[DFT-PBEsol] GeSiC (P3m1), pressure: 3 GPa: density of states within about 0.2 eV of the Fermi level = 0.217 states/eV per atom